Simulation summary

β-Si3N4(0001) surface with 6.0 NH2/nm² and 6.0 NH/nm², reaction N-SiH2(NEt2)* + NH2 → N-SiH2(NEtCHMe)* + NH3 (hydrogen abstraction by a radical; following N-H* + SiH2(NEt2)2 → N-SiH2(NEt2)* + HNEt2; the grafted Si is bonded to one NH of the surface), calculated in a cell of 1.50 square nanometers by r²SCAN+rVV10 (remark: no other adsorption site was searched) → ΔZPE of adsorption prior to reaction 0.04 eV
uncovered Cu(111) surface, reaction Pt(MeCp)Me3 → Pt(MeCp)Me2* + Me* (dissociative adsorption), cell cross-section 0.88 nm² parallel to the surface by r²SCAN+rVV10 → zero-point vibrational energy (ZPVE) correction to the adsorption energy of the reactant before it reacts -0.04 eV
(110) face of rutile TiO2 without adsorbates, ligand transfer O* + BF3 → O-BF2* + F*, which hands F to a top Ti atom (originally bonded to 5 O), simulation cell with a 1.15 nm² cross-section parallel to the surface by r²SCAN+rVV10 (remark: sensitive to the slab's thickness) → ΔZPE_ads (before reaction) 0.06 eV, zero-point energy correction to the reaction energy, from separated reactants to product 0.03 eV
clean GaAs(111)B(2×2) slab, reaction CBr4(g) → CBr3* + Br* (dissociative adsorption) at two atoms of one trimer (bare As and bare As), cell cross-section 1.66 nm² parallel to the surface by r²SCAN+rVV10 → zero-point vibrational energy (ZPVE) correction to the adsorption energy of the reactant before it reacts 0.00 eV, zero-point energy correction to the reaction energy from the separated reactants to the product 0.01 eV
F-terminated Si0.5Ge0.5(100)-(2×1) with one F per dimer atom, etch step F2(g) → F (on a further Ge and a further Ge) + F (on the site's own Ge), with the surface's Ge-Ge parted (the first reaction of F2 near the Ge-Si back bond of (*Ge)(*Si)GeF2; once the site has reacted with 1 F2), at a site with one Ge that starts bonded to F at 1.72, F at 1.78, Si at 2.40 and Ge at 2.43 Å, 1.22 nm² cell by r²SCAN+rVV10 (remark: one random arrangement of the alloy) → zero-point vibrational energy (ZPVE) correction to the pre-reaction adsorption energy 0.02 eV, ZPE correction to the reaction energy (separated reactants → product) 0.05 eV
Si(100)-2×1 with the dangling bond of every dimer atom saturated by one F, etch step F2(g) → F (on a further Si) + F (on the site's neighbour Ge and the site's own Si), with the surface's Ge-Si (the named bond) parted (the first reaction of F2 near the Si-Ge back bond of (*Ge)(*Si)(*SiF)SiF; Ge in place of one of the site's Si neighbours), computational cell spanning 1.18 nm² in the surface plane by r²SCAN+rVV10 → zero-point vibrational energy (ZPVE) correction to the pre-reaction adsorption energy 0.03 eV, ZPE correction to the reaction energy (separated reactants → product) 0.05 eV
clean AlSb(110) surface, reaction Zn(CH3)2(g) → ZnCH3* + CH3* (dissociative adsorption; ZnCH3 goes to the Sb atom and CH3 to the Al atom) at two bonded surface atoms (bare Al and bare Sb), cell cross-section 1.61 nm² parallel to the surface by r²SCAN+rVV10 → zero-point vibrational energy (ZPVE) correction to the adsorption energy of the reactant before it reacts 0.03 eV, zero-point energy correction to the reaction energy from the separated reactants to the product 0.03 eV
hydroxylated bixbyite In2O3(111), with 3.4 bridging OH per nm², reaction O-H* + Sn(OMe)4 → O-Sn(OMe)3* + MeOH (first ligand exchange), 1.78 nm² cell by r²SCAN+rVV10 → zero-point vibrational energy (ZPVE) correction to the adsorption energy of the reactant before it reacts 0.06 eV, ΔE_ZPE of the overall reaction, from separated reactants to separated products 0.01 eV
otherwise clean AlN(11-20), reaction H2(g) + C2H5* → H* + C2H6(g) (exchange with a surface group; the molecule's H atom bonds to the surface group's C atom, and the rest of the molecule stays on the surface) at a surface Al atom, an adjacent nitrogen terminated by hydrogen, lateral cell area 1.07 nm² by r²SCAN+rVV10 → ΔZPE of adsorption prior to reaction 0.11 eV, zero-point contribution to the reaction energy, with reactants and products each at infinite separation 0.20 eV
bare ruthenium (10-10) facet, etch step O2(g) → 2 O (each on 2 Ru) (O2 breaking its O-O bond), simulation cell with a 0.92 nm² cross-section parallel to the surface by r²SCAN+rVV10 (remark: r2SCAN+rVV10's magnetism here may be an artefact) → ΔZPE_ads (before reaction) 0.03 eV, zero-point energy correction to the reaction energy, from separated reactants to product 0.04 eV
amorphous SiO2 with 4.1 F per nm², etch step (*O)SiF3 + NF3(g) → *ONF2 + SiF4(g) (NF3 breaking the last Si-O back bond; once the site has reacted with 2 HF), at the Si that starts bonded to F at 1.56, F at 1.57, F at 1.57 and O at 1.60 Å, whose 1.60 Å bond breaks, 1.45 nm² cell by r²SCAN+rVV10 (remark: one patch of a glass that a learned potential made; one site of one small amorphous model; the surface is metastable, as it has a lower form) → zero-point vibrational energy (ZPVE) correction to the pre-reaction adsorption energy 0.03 eV, ZPE contribution to the overall reaction energy (reactants and products both separated) 0.00 eV